Simulation summary

Compound; System; Theory; Remark; Result
gas-phase reaction MoF6 + C6H5OH → Mo(OC6H5)F5 + HF; "second reactant: a molecular model of a phenolic hydroxyl; surface modeled: an oxidised carbon mask, or a resist"; ωB97X-D3(BJ); -; "interatomic distance R(Mo-O) of the newly created bond in the first product 1.80 angstrom; Mo-O Mayer BO (bond formed, product 1) 1.08; Hirshfeld charge of Mo in the first product 1.08 e; r_H–F (new bond in product 2) 0.93 angstrom; Mayer bond order of the second product's new hydrogen–fluorine bond 0.97"
gaseous YCl2⁻; singlet, anion of: yttrium dichloride; ωB97X-D3(BJ); -; "Y–Cl distance (center to ligand) 2.505 angstrom; angle Cl-Y-Cl 178 deg"
silica; O PKA, α-quartz type, PKA coordinated by 2 Si, 180-atom supercell, 0 K, recoil direction [-0.37 -0.63 1 -0.83], 23° from the direction to a bonded neighbor, impact parameter 0.6 Å with the Si atom 1.5 Å ahead, PKA energy 35.7 eV, single trajectory; r2SCAN molecular dynamics; -; "distance of the primary knock-on atom (PKA) from its initial position at 2.71 fs 0.53 angstrom; distance of the primary knock-on atom (PKA) from its initial position at 3.84 fs 0.70 angstrom; distance of the primary knock-on atom (PKA) from its initial position at 5.88 fs 0.87 angstrom; distance of the primary knock-on atom (PKA) from its initial position at 8.65 fs 1.02 angstrom; distance of the primary knock-on atom (PKA) from its initial position at 12.55 fs 1.28 angstrom; distance of the primary knock-on atom (PKA) from its initial position at 19 fs 1.72 angstrom"
single gas-phase pair of neutral Be and Co atoms; lowest-lying state found, measured from the free-atom dissociation limit; scalar-relativistic Hartree-Fock; not checked against measurements; "interaction energy at a separation of 1.4 Å 5.888 eV; interaction energy at a separation of 1.5 Å 4.562 eV; interaction energy at a separation of 1.6 Å 3.643 eV"
the gas-phase dissociation hmds → (CH3)3SiN + SiMe3; parent molecule: bis(trimethylsilyl)aminyl radical; CCSD(T)//ωB97X-D3(BJ); not checked against measurements; bond dissociation energy at 0 K 4.40 eV
amorphous HfO2 with 6.7 OH per 100 Å² of surface; "reaction Ru(tmm)(CO)3 → Ru(tmm)(CO)2* + CO (Ru(tmm)(CO)3 = tricarbonyl(trimethylenemethane)ruthenium) at a full inhibitor layer of bis(dimethylamino)dimethylsilane (bound by SiMe2(NMe2)2 + H* → SiC4H12N* + C2H7N; 1.7 per nm²), less one molecule per cell,, lateral cell area: 1.19 nm²"; HSE06-D3(BJ)//r2SCAN+rVV10; "not checked against measurements; one patch of a glass that a learned potential made"; "reaction energy with the products still adsorbed, referenced to the separated reactants -0.16 eV; reaction energy from the separated reactants to the separated products 0.28 eV"
Ga-Ta co-doped m-ZrO2 (P21/c), 6.25 cat% Ga and 6.25 cat% Ta; stress-free, Zr28Ga2Ta2O64 SQS supercell, one configuration; PBEsol; not checked against measurements; energy difference from the polar Pca2_1 phase, E − E(Pca2_1) -48.4 meV per formula unit
OH adsorbed on bare Si0.5Ge0.5(100), with buckled dimers (p(2×2)); coverage 0.82 per nm², intact; r2SCAN+rVV10; one random arrangement of the alloy; "net Bader charge of the adsorbate -0.84 e; vacuum energy level shift on adsorption -0.09 eV; absolute Hirshfeld spin moment of the adsorbate 0.00 Bohr magnetons"